monoclinic TiMgBaF7 [P2_1/c] / r2SCAN+U / volume magnetization μ_0M: 0.088 T
cubic AuCuRhMg [F-43m] / DFT (r2SCAN) / real part of the dielectric function at 633 nm: -6.6 / imaginary part of the dielectric function at 633 nm: 17
TiRhCu2 [I4/mmm] / DFT (r2SCAN) / mean atomic volume: 13.0 Å3/atom
monoclinic Sc4GeTe2Se [P2/m] / DFT (r2SCAN) / λ_dip (reflectance): 420 nm / reflectivity at the bottom of the spectral dip: 31 %
monoclinic TiScTe4 [P2/m] / r2SCAN+rVV10 / density of states at the Fermi energy: 0.33 per eV per atom
orthorhombic Pt2Fe [Cmcm] / DFT (r2SCAN) / real part of the dielectric function at 633 nm: -8.0 / imaginary part of the dielectric function at 633 nm: 32
monoclinic Ba4TeSeS2 [P2/m] / r2SCAN+rVV10 / energy offset between the first and second valence bands: 0.03 eV
orthorhombic VCa7N6 [Pbcn] / DFT (r2SCAN) / main component V_zz of the EFG tensor at V: 1.26 ×10²¹ V/m² / quadrupole asymmetry parameter for vanadium: 0.95 / magnitude of e²qQ/h at the V site: 1.58 MHz / highest NQR transition frequency for V: 0.306 MHz
tetragonal ZnCdF4 [I4_1/a] / DFT (r2SCAN) / ΔE_f: -2.52 eV/atom
monoclinic Sn2Pd7SrP2 [C2/m] / DFT (r2SCAN) / free-carrier plasma energy without interband screening: 3.99 eV / unscreened plasma energy (minimum over polarisation directions): 2.79 eV / ħω of the lowest plasmon: 12.94 eV / plasmonic figure of merit −ε′/ε″ at 633 nm: 0.08 / percentage of solar radiation absorbed by an opaque slab: 45 % / light transmittance τ_v of a 10 nm layer: 35 %
orthorhombic Sn13La5 [Immm], 119Sn nuclear gamma resonance (NGR) spectrum / DFT (r2SCAN) / mean isomer shift δ with respect to CaSnO3 or SnO2: 2.26 mm/s
K2TcI2Cl4 [C2/m] / r2SCAN+rVV10 / hole mass along an axis tilted 25° from [101]: 1.6 m0 / hole effective mass along the b axis: 5.0 m0 / hole mass along an axis tilted 8° from [10−1]: 6.6 m0
cubic ZnCuCoMn [F-43m] / DFT (r2SCAN) / shear modulus: 66.7 GPa / E-modulus: 173 GPa / Poisson's ratio: 0.30 / mass density: 8.19 g cm⁻³ / B: 141 GPa / A_U: 3.3
monoclinic Ta6C5 [C2/m] / DFT (r2SCAN) / Ta 5d electron count per atom (filled states): 3.8 / C 2p electron count per atom (filled states): 3.3 / occupied C 2p band centre relative to E_F: -5.29 eV
monoclinic Ce2NaRb3Te6 [C2/m] / r2SCAN+rVV10 / ΔE_f: -1.38 eV/atom
cubic Mn4WNb [F-43m] / DFT (r2SCAN) / Nb 4d electron count per atom (filled states): 4.5 / occupied Nb 4d band centre relative to E_F: -2.16 eV / W 5d electron count per atom (filled states): 5.1 / occupied W 5d band centre relative to E_F: -2.05 eV / Mn 3d electron count per atom (filled states): 5.7 / occupied Mn 3d band centre relative to E_F: -2.88 eV
monoclinic C10H16AgF6N4P [C2/c] / hybrid DFT (HSE06) / calculated min. direct gap: 3.52 eV / calculated SOC-corrected band gap: 3.50 eV
tetragonal Sn3PtCa [I4mm] / DFT (r2SCAN) / main component V_zz of the EFG tensor at Ca: 0.98 ×10²¹ V/m² / quadrupole asymmetry parameter for calcium: 0.00 / magnitude of e²qQ/h at the Ca site: 0.970 MHz / highest NQR transition frequency for Ca: 0.208 MHz
monoclinic SnBa2Te2Se2 [P2_1/m], 119Sn nuclear gamma resonance (NGR) spectrum / r2SCAN+rVV10 / isomer shift at Sn nuclei (CaSnO3 or SnO2 standard): 1.60 mm/s / Sn Mössbauer ΔE_Q: 0.16 mm/s / main component V_zz of the EFG tensor at Sn: -1.93 ×10²¹ V/m² / quadrupole asymmetry parameter for tin: 0.36
trigonal GaBaGeH [P3m1] / r2SCAN shifted to the HSE06 gap / calculated onset energy in excess of the band gap E_g: 0.03 eV / energy at which direct absorption first reaches 10 per micrometre: 1.48 eV / direct-transition absorption coefficient α(589 nm): 23 per μm / limiting efficiency of a 0.5-micrometre-thick solar cell based on the direct absorption spectrum: 27.6 %
monoclinic Cu2H3F6 [C2/c] / DFT (r2SCAN) / m_h* (19° from c*): 13 m0
tetragonal ZnRb3F6 [I4/m] / hybrid DFT (HSE06) / calculated min. direct gap: 1.14 eV
monoclinic SnPd8As2 [C2/m] / DFT (r2SCAN) / real part of the dielectric function at 633 nm: -5.8 / imaginary part of the dielectric function at 633 nm: 19
triclinic C16H19NO2S [P-1] / r2SCAN+rVV10 / energy offset between the first and second valence bands: 0.05 eV